DFT results

Within ωB97M-V/C-PCM//B3LYP-D4, aqueous Si–Si hydrolysis of the silicon model cluster SiF$_3$–SiH$_3$ (3 further explicit waters, in pure water, associative path) (remark: this method missed its lab check; the change with temperature is unreliable) is found to have a log10 k (Eyring, per bond, k in s⁻¹, 80 °C, pure water) of -5.4 and a log10 k (Eyring, per bond, k in s⁻¹, 160 °C, pure water) of -3.5. SiF$_3$–CH$_3$ + OH⁻(aq) (Si–C cleavage, low-k SiCOH cluster model) (3 further explicit waters, etchant at 1 mol/L, associative path) was studied in ωB97M-V/C-PCM//B3LYP-D4 (remark: this method missed its lab check; the change with temperature is unreliable), where its log10 of the Eyring rate constant per bond (s⁻¹) at 80 °C and 1 M etchant equals -7.4. Within r2SCAN-D4/SMD//B3LYP-D4, HCl attack on a TiF$_3$-OTi(OH)$_3$ cluster representing TiO$_2$ with Ti–O bond rupture in aqueous medium (3 further explicit waters, etchant at 1 mol/L, its parts already together, a path on which the metal first binds the new group) (remark: this method missed its lab check; the change with temperature is unreliable; the metal has fewer neighbors than in many solids, so may react far more easily than its film; the metal may hold too few waters; ωB97M-V's barriers on metals are below measured ones; forms with a further bridge, which can be much lower, were left out) is found to have a base-10 logarithm of the per-bond Eyring rate in s⁻¹ at 80 °C and a pre-associated etchant concentration of 1 mol L⁻¹ of 5.2. Within r2SCAN-D4/SMD//B3LYP-D4, the aqueous cleavage of the Ge-H bond of GeH(GeH3)(OH)-H (a cluster model of germanium) by F⁻ (3 further explicit waters, etchant at 1 mol/L, associative path) (remark: this method missed its lab check; the change with temperature is unreliable; rough, as its top isn't a saddle; ωB97M-V's barriers for Ge and SiGe are far above those from measured etch rates) is found to have a log10 of the Eyring rate constant per bond (s⁻¹) at 80 °C and 1 M etchant of -8.8. Within LC-ωPBE-D3(BJ)/SMD//B3LYP-D4, water-induced Si–O bond rupture facilitated by aqueous H$_2$SO$_4$ in the organosilicate low-k model compound Si(OSiH$_3$)$_2$(CH$_3$)-OSiH$_3$ (3 further explicit waters, etchant at 1 mol/L, its parts already together, associative path) (remark: this method missed its lab check; the change with temperature is unreliable) is found to have a base-10 logarithm of the per-bond Eyring rate in s⁻¹ at 80 °C and a pre-associated etchant concentration of 1 mol L⁻¹ of -1.0 and a base-10 logarithm of the per-bond Eyring rate in s⁻¹ at 160 °C and a pre-associated etchant concentration of 1 mol L⁻¹ of -0.1. Within LC-ωPBE-D3(BJ)/SMD//B3LYP-D4, the aqueous cleavage of the Si-N bond of Si(OH)2F-NHSiH3 (a cluster model of silicon nitride) by water (3 further explicit waters, in pure water, associative path) (remark: this method missed its lab check; the change with temperature is unreliable; ωB97M-V's Si-N barriers are far below those from measured etch rates) is found to have a log10 k (Eyring, per bond, k in s⁻¹, 80 °C, pure water) of 3.2 and a log10 k (Eyring, per bond, k in s⁻¹, 160 °C, pure water) of 3.1. the aqueous cleavage of the Ge-O bond of Ge(OH)3-OSi(OH)3 (a cluster model of SiGe's oxide) by H3PO4 (3 further explicit waters, etchant at 1 mol/L, associative path) was studied in LC-ωPBE-D3(BJ)/SMD//B3LYP-D4 (remark: this method missed its lab check; the change with temperature is unreliable), where its log10 of the Eyring rate constant per bond (s⁻¹) at 80 °C and 1 M etchant equals 4.7 and its log10 of the Eyring rate constant per bond (s⁻¹) at 160 °C and 1 M etchant equals 3.9. the aqueous cleavage of the Si-O bond of Si(OSiH3)2(CH3)-OSiH3 (a cluster model of a low-k organosilicate) by water (helped by F⁻) (3 further explicit waters, etchant at 1 mol/L, associative path) was studied in r2SCAN-D4/SMD//B3LYP-D4 (remark: this method missed its lab check; the change with temperature is unreliable), where its log10 of the Eyring rate constant per bond (s⁻¹) at 80 °C and 1 M etchant equals -3.7. Within LC-ωPBE-D3(BJ)/SMD//B3LYP-D4, Ge–Sn hydrolysis (cluster: GeH$_2$(OH)-SnH$_3$, model for: GeSn, reagent and solvent: water) (3 further explicit waters, in pure water, direct path with no adduct) (remark: this method missed its lab check; the change with temperature is unreliable) is found to have a log10 k (Eyring, per bond, k in s⁻¹, 80 °C, pure water) of -8.0 and a log10 k (Eyring, per bond, k in s⁻¹, 160 °C, pure water) of -5.5. the aqueous cleavage of the Si-F bond of Si(OSiH3)2(OH)-F (a cluster model of fluorinated SiO2) by water (3 further explicit waters, in pure water, associative path) was studied in ωB97M-V/C-PCM//B3LYP-D4 (remark: this method missed its lab check; the change with temperature is unreliable), where its log10 k (Eyring, per bond, k in s⁻¹, 80 °C, pure water) equals 0.0 and its log10 k (Eyring, per bond, k in s⁻¹, 160 °C, pure water) equals 0.6. the aqueous Si-N bond-breaking etch reaction between two HF molecules and the SiF$_3$-NHSiH$_3$ cluster model of SiN_x (3 further explicit waters, etchant at 1 mol/L, its parts already together, associative path) was studied in PBE0-D3(BJ)/SMD//B3LYP-D4 (remark: this method missed its lab check; the change with temperature is unreliable; rough, as its top isn't a saddle; ωB97M-V's Si-N barriers are far below those from measured etch rates), where its base-10 logarithm of the per-bond Eyring rate in s⁻¹ at 80 °C and a pre-associated etchant concentration of 1 mol L⁻¹ equals 6.6. HF$_2$⁻-mediated Ge–O cleavage of GeF$_3$-OSiH$_3$, a cluster model of oxidized SiGe, in aqueous solution (3 further explicit waters, etchant at 1 mol/L, associative path) was studied in LC-ωPBE-D3(BJ)/SMD//B3LYP-D4 (remark: this method missed its lab check; the change with temperature is unreliable), where its log10 of the Eyring rate constant per bond (s⁻¹) at 80 °C and 1 M etchant equals 5.7.